r2SCAN meta-GGA gives lanthanum on a lattice site (La_Zr) in Zr [P63/mmc, No. 194] a La site moment, m(La) of 0 Bohr magnetons, a defect relaxation volume of 9.1 Å³ and a shortest La-Zr interatomic distance of 3.27 Å.
r2SCAN meta-GGA gives La migration by the vacancy mechanism in Ti5Si3 [P63/mcm] (on Ti's site, paired with a vacancy of Ti) a m_La at the TS of 0 Bohr magnetons, a V_rel (saddle point) of 18.3 Å³, a closest La-Si contact in the saddle-point configuration of 2.77 Å and a closest La-Ti contact in the saddle-point configuration of 2.96 Å.